Computed values

* Bi8PdPt3 in No. 148, (0001) surface, film thickness 11.7 Å: GGA-PBE density of states within about 0.2 eV of the Fermi energy 0.537 states/eV per atom
* Fe2CaPAs in No. 107, (100) surface, film thickness 3.9 Å: GGA-PBEsol density of states within about 0.2 eV of the Fermi energy 0.987 states/eV per atom, spin polarisation of the electronic states near the Fermi level -37.37 %, largest local magnetic moment (spin contribution) 1.811 μB
* Ni2Pt2Co in No. 44, (010) surface, film thickness 5.4 Å: GGA-PBEsol density of states within about 0.2 eV of the Fermi energy 1.347 states/eV per atom, spin polarisation of the electronic states near the Fermi level -56.66 %, largest local magnetic moment (spin contribution) 2.053 μB
* VN in No. 186, (11-20) surface, film thickness 7.4 Å: GGA-PBE density of states within about 0.2 eV of the Fermi energy 0.687 states/eV per atom